m-hafnium dioxide, chromium incorporated on the hafnium sublattice (Cr_Hf), charge 0, spin 1, about C1 symmetry, nucleus: Cr with 6 O at 1.80 to 2.28 Å, part of the defect and with the most spin / r2SCAN on HSE06 geometries (remark: transition-metal guests' couplings missed their lab check; the orbital term is left out, and may be large; in a test radical the isotropic part was over 25% off the all-electron value) / anisotropic hyperfine constant b of ⁵³Cr (A∥ = a + 2b) -11.6 MHz
4H-carborundum, chromium incorporated on the silicon sublattice (Cr_Si), 4H polytype, charge +1, spin 1/2, on the hexagonal site of Si, about C1 symmetry, nucleus: Cr with 4 C at 1.89 to 1.90 Å, part of the defect and with the most spin / r2SCAN on HSE06 geometries (remark: transition-metal guests' couplings missed their lab check; the orbital term is left out, and may be large; in a test radical the isotropic part was over 25% off the all-electron value) / anisotropic hyperfine constant b of ⁵³Cr (A∥ = a + 2b) 17.7 MHz